First-principles data

| Crystal | Symmetry | Functional | Result |
|---|---|---|---|
| Mg₄Pd₂Zn | P4/mmm | r2SCAN meta-GGA | elastic stiffness constant C11 126 GPa; elastic stiffness constant C12 30.1 GPa; elastic stiffness constant C13 57.3 GPa; elastic stiffness constant C33 103 GPa; elastic stiffness constant C44 31.7 GPa; elastic stiffness constant C66 14.0 GPa |
| Ti2PdN | R3m | r2SCAN meta-GGA | enthalpy of formation -1.23 eV atom⁻¹ |
| Hf₂MoNi | P4/mmm | r2SCAN meta-GGA | hyperbolic bandwidth 0.00 eV; interband ε2 averaged over 800–2500 nm 42 |
| Mg₂CuIn | I4/mmm | r2SCAN meta-GGA | unscreened Drude plasma energy 7.89 eV; minimum unscreened plasma energy over polarizations 7.72 eV; lowest bulk plasmon energy 12.38 eV; −ε1/ε2 at 633 nm 1.1; solar absorptance of an opaque sample 17 %; visible light transmission (VLT) through a 10 nm film 19 % |